Computed values

- WVS₂Se₂, atomically thin sheet: DFT-PBE mean NN distance 2.424 angstrom, separation of the outermost nuclei along the surface normal 3.388 angstrom, a 3.254 angstrom, cell length b 11.32 angstrom, mean V-site bond distance (CN = 6) 2.433 angstrom
- hexagonal Ga₂SeS (space group No. 187): PBE+D3(BJ) mean NN distance 2.406 angstrom, a 3.679 angstrom, length of lattice vector c 15.67 angstrom, mean Ga-site bond distance (CN = 4) 2.418 angstrom
- Al₄Se₃S, atomically thin sheet: DFT-r2SCAN mean NN distance 2.397 angstrom, separation of the outermost nuclei along the surface normal 4.904 angstrom, a 3.708 angstrom, cell length b 6.419 angstrom, mean Al-site bond distance (CN = 4) 2.456 angstrom
- cubic NaCaIn₃P₄ (space group No. 215), cell parameters taken from NaSrIn₃P₄: DFT-PBE mean NN distance 2.713 angstrom, mean Ca-site bond distance (CN = 4) 2.809 angstrom
- RuGe (space group Pm-3m), on the lattice of RuSi: DFT-PBE mean NN distance 2.542 angstrom, mean Ge-site bond distance (CN = 8) 2.542 angstrom
- tetragonal Pb₂SnNb₃O₉ (space group No. 123), +4.5% shear, axes [001] and [100]: DFT-PBEsol mean NN distance 2.166 angstrom, minimum first-shell distance around Nb 2.007 angstrom, first-shell Nb bond distance (max.) 2.028 angstrom
- cubic silver arsenate (Ag₃AsO₄) (space group No. 218), cell parameters taken from Ag₃PO₄: DFT-r2SCAN mean NN distance 1.930 angstrom, mean As-site bond distance (CN = 4) 1.702 angstrom
- PbSnO₂, atomically thin sheet, uniaxial strain εxx = +0.75%, x ∥ shortest lattice vector: DFT-PBEsol mean NN distance 2.251 angstrom, separation of the outermost nuclei along the surface normal 2.383 angstrom, minimum first-shell distance around O 2.235 angstrom, first-shell O bond distance (max.) 2.297 angstrom, transverse in-plane strain ε_trans -0.762 %